DFT results

At the r2SCAN-D4//ωB97X-D3(BJ) level, the gas-phase protolysis Pt(CH3)3Cp + N2H4 → Pt(NH2NH)(CH3)3 + CpH (remark: the same calculation in ωB97M-V missed its lab check on activation energies; the saddle lies below the separated products) shows an activation enthalpy at 298 K (from separated reactants, singlet path) of 54.1 kJ/mol.